NbRu$_2$RhAl$_2$ in P4mm, #99 was studied in DFT-PBEsol (remark: without LO-TO splitting), where its top zone-centre optical mode equals 375 cm-1. Within MACE-MPA-0 (machine-learned potential), Ta substituting for Mg in MgC$_2$ in P4$_2$/mnm, #136 (1 out of 16) is found to have a substitution energy E$_{sub}$ of 0.8 eV. Within r²SCAN+D3(BJ)-ATM+SOC, a neutral Cu vacancy defect in SrCu$_2$Al$_3$ in Cmcm, #63 (24 atoms per supercell, pure elements as reference) (remark: doubtful: it includes the strain energy of another functional's geometry) is found to have a formation energy of 1.6 eV. SrV$_2$O$_5$ in P2$_1$/m, #11 was studied in PBEsol+SOC, where its largest atomic spin magnetic moment equals 0.901 μ_B and its magnitude of the largest atomic orbital magnetic moment equals 0.019 μ_B. a (100)-oriented Sr$_2$CoTcO$_6$ surface in I4/m, #87 (5.5 Å thick film) was studied in HISS (remark: not the ground state; doubtful: this k-mesh is coarse for a metal), where its electron affinity χ equals 3.6 eV. a (101)-oriented NaMgSb surface in P4/nmm, #129 (11.8 Å thick film) was studied in DFT-PBEsol, where its electron affinity χ equals 4.1 eV. Gd$_3$CoAlS$_7$ in P6$_3$, #173 was studied in PBEsol+DMFT, where its largest local d moment surviving at long times in the paramagnet equals 0.830 μ_B and its instantaneous d-shell moment (maximum over sites) equals 1.484 μ_B. Within WC, P substituting for Se in La2Se3 in R-3c (8.33% P) is found to have a total spin magnetic moment of the cell of 1 μ_B and a largest atomic spin magnetic moment of 0.616 μ_B. Mg$_6$ZrSc$_7$ in Amm2, #38 was studied in PET-MAD-S 1.6 (machine-learned potential), where its Debye temperature from elastic wave velocities equals 360.9 K. Within r²SCAN+D3(BJ)-ATM, Cs3Y3Zn3BiSe8 in Cmcm (far pair) (remark: doubtful: the cell, or its vacuum, may be too small for this result) is found to have a pair interaction energy (negative = attractive) of -0.401 eV. Pb$_4$CdS$_5$ in I4, #79 was studied in DFT-r2SCAN, where its cell length a equals 9.260 Å and its unit-cell parameter c equals 5.973 Å. a (100)-oriented Fe$_2$Ir surface in C2/m, #12 (16.7 Å thick film) was studied in DFT-HSE06, where its magnetic moment per atom equals 2.4 μ_B/atom.